Calculated properties

Compound & Symmetry & Functional & Result \\
\hline
K6PuBr8 & R-3 & r²SCAN+rVV10 shifted to the HSE06 gap & refractive index n (λ → ∞) 1.70; optical dielectric constant 2.90; optical constant n at 589 nm 1.88; zero-frequency electronic birefringence Δn(0) 0.012; refractive-index anisotropy at 589 nm 0.031; optical absorption edge at 1 μm⁻¹ (direct transitions only) 2.13 eV \\
RbOH (rubidium hydroxide) & Cmc2_1, orthorhombic & r²SCAN shifted to the HSE06 gap & refractive index n (λ → ∞) 1.57; optical dielectric constant 2.46; optical constant n at 589 nm 1.58; zero-frequency electronic birefringence Δn(0) 0.014; refractive-index anisotropy at 589 nm 0.013; constringence 54 \\
Ra2AgF6 & Cmce, orthorhombic & r²SCAN shifted to the HSE06 gap & refractive index n (λ → ∞) 1.71; optical dielectric constant 2.91; optical constant n at 589 nm 1.79; zero-frequency electronic birefringence Δn(0) 0.068; refractive-index anisotropy at 589 nm 0.155; constringence 6.1 \\
Tl2TiCl2F4 & C2/m, monoclinic & r²SCAN shifted to the HSE06 gap & refractive index n (λ → ∞) 1.90; optical dielectric constant 3.62; optical constant n at 589 nm 1.96; zero-frequency electronic birefringence Δn(0) 0.091; refractive-index anisotropy at 589 nm 0.118; constringence 22 \\
C10H10AuCl5N2 & Ibam & r²SCAN+rVV10 shifted to the HSE06 gap & refractive index n (λ → ∞) 1.89; optical dielectric constant 3.58; optical constant n at 589 nm 1.97; zero-frequency electronic birefringence Δn(0) 0.292; refractive-index anisotropy at 589 nm 0.355; optical absorption edge at 1 μm⁻¹ (direct transitions only) 3.28 eV \\
CaYO2Cl & C2/m & r²SCAN shifted to the HSE06 gap & refractive index n (λ → ∞) 1.78; optical dielectric constant 3.18; optical constant n at 589 nm 1.81; zero-frequency electronic birefringence Δn(0) 0.022; refractive-index anisotropy at 589 nm 0.024; constringence 44 \\
Cs2Sc2Sb2O7 & P-3m1, trigonal & r²SCAN shifted to the HSE06 gap & refractive index n (λ → ∞) 1.77; optical dielectric constant 3.14; optical constant n at 589 nm 1.81; zero-frequency electronic birefringence Δn(0) 0.032; refractive-index anisotropy at 589 nm 0.039; constringence 28 \\
CaLaCoNbO6 & Pc, monoclinic & r²SCAN+U shifted to the HSE06 gap & refractive index n (λ → ∞) 2.15; optical dielectric constant 4.64; optical constant n at 589 nm 2.22; zero-frequency electronic birefringence Δn(0) 0.024; refractive-index anisotropy at 589 nm 0.029; constringence 25 \\